DFT results

dissociation of Al(N(CH3)2)(Me-amd)* into Al(Me-amd)* and N(CH3)2* on Al/Sc-terminated Al3Sc(111), Me-amd: N,N'-dimethylacetamidinate by optB88-vdW//rev-vdW-DF2 (remark: this method puts whole depositions too far uphill) => reaction energy at infinite separation of the adsorbed species 0.62 eV